First-principles data

## amorphous HfO2 with 6.7×10¹⁴ OH/cm², tris(methylcyclopentadienyl)yttrium adsorbed on a full inhibitor layer of butanethiol (bound by BuSH + OH* → C4H9S* + H2O; 3.3 per nm²), 1.19 nm² supercell
transition-state theory on optB88-vdW//r²SCAN+rVV10 results
remark: not checked against measurements; crowded by its periodic images; one patch of a glass that a learned potential made; with estimated vibrations
molecular desorption activation energy from the local Arrhenius slope at 250 °C: 1.15 eV
log10 of the rate constant for non-dissociative desorption in s⁻¹ at 150 °C: 4.5
log10 of the rate constant for non-dissociative desorption in s⁻¹ at 250 °C: 7.1
log10 of the rate constant for non-dissociative desorption in s⁻¹ at 350 °C: 8.9